DFT results

A slab model of the (10$\bar{1}$0) surface of BaO (t ≈ 8 Å, outermost Ba atoms replaced with Pb) was studied in HISS+SOC (remark: doubtful: the step to a band edge, which was taken from another method's bands, may not hold here), where its IP equals 5.7 eV.
A sheet of TaGaOCl4 (space group C2) (2 layers) was studied in HSE06 hybrid DFT, where its IP equals 7.5 eV.
Within DFT (PBEsol), the (0 0 1) surface plane of Hf$_{2}$MgO$_{5}$ (space group Cmcm, orthorhombic) (15.5 Å thin film) is found to have an IP of 5.4 eV.
Within WC, the (1 0 1) surface plane of Al$_{2}$BaTe$_{4}$ (space group P4/nbm, tetragonal) (5.2 Å thin film) is found to have an IP of 4.9 eV.
The (0 1 0) surface plane of Br$_{4}$I$_{2}$Rb$_{2}$Ti (space group C2/m, monoclinic) (7.5 Å thin film) was studied in N12-SX, where its IP equals 6.7 eV.
A sheet of SrS2O6 was studied in WC, where its IP equals 7.9 eV.
The (1 0 0) surface plane of ordered CdS$_{0.4}$Se$_{0.6}$ (space group Imm2, orthorhombic) (4.2 Å thin film) was studied in HSE06 hybrid DFT, where its IP equals 6.4 eV.
Within HISS, the (1 0 0) surface plane of Mg$_{2}$N$_{2}$Zn (space group C2/m, monoclinic) (13.9 Å thin film) is found to have an IP of 5.1 eV.
The (0 1 0) surface plane of Al$_{2}$GaP$_{2}$Sb (space group Cm, monoclinic) (4.0 Å thin film) was studied in HSE12s+SOC, where its IP equals 6.1 eV.
Within rVV10, a free-standing 2D crystal of Bi$_{2}$S$_{2}$Te (space group R$\bar{3}$m, rhombohedral) (3-layer) is found to have an IP of 6.2 eV.
Within DFT-LDA, the (0 1 0) surface plane of ordered InP$_{0.8}$Sb$_{0.2}$ (space group Imm2, orthorhombic) (10.6 Å thin film) is found to have an IP of 4.7 eV.
Within HSE06 hybrid DFT, the (11$\bar{2}$0) surface plane of NaRhSe$_{2}$ (space group R$\bar{3}$m, rhombohedral) (7.6 Å thin film) is found to have an IP of 4.8 eV.